Calculated properties

zirconium monogermanide (Cmcm) by PBEsol → aggregate shear-wave velocity VS 3.163 km/s, Debye temperature derived from elastic moduli 397.5 K
ordered Cd₀.₄Hg₀.₄Zn₀.₂S₀.₂Te₀.₈ (Cm) by Stillinger-Weber (force field) → aggregate shear-wave velocity VS 1.661 km/s, Debye temperature derived from elastic moduli 177.3 K